Simulation summary

* monoclinic hafnium oxide, interstitial Rh atom (Rhᵢ), total magnetization (μB): 1 for q = +4, 0 for q = +3: r²SCAN (remark: an unsure charge correction; one charge would lose its carrier to a band; the host also self-traps holes; from an extrapolated curve; such barriers missed their lab check, and real ones can be far lower) Marcus activation energy for hole capture by the defect in charge state +3 0.28 eV
* Ir (fcc) sigma-9 (221)[1-10] symmetric tilt boundary containing Mn, optimal segregation site, A = 0.89 nm² per solute atom: r²SCAN nearest Ir neighbor distance of the Mn solute 2.65 Å, Bader charge of the Mn solute 1.03 e, local magnetic moment of the Mn solute from Hirshfeld analysis 3.48 μ_B, Voronoi cell volume of the Mn solute 14.2 Å3
* zinc-blende boron phosphide, As at the B position (As_B), q = +1, spin S = 1/2: PBEsol (partly with r2SCAN force constants) + T-matrix (remark: not checked against measurements; leaves out scattering by the defect's spin or reorientation; from a small supercell, whose images affect the defect strongly) resonance frequency for phonon scattering 3.8 THz
* cyclic CH₂CH₂CH₂CH₂CH₂CH adsorbed on the Si-terminated (10-11) surface of hexagonal MoSi₂: RPBE//rev-vdW-DF2 (remark: the same calculation in rev-vdW-DF2 missed its lab check) ΔE_form (ref. CH₄(g) and H₂(g)) 5.36 eV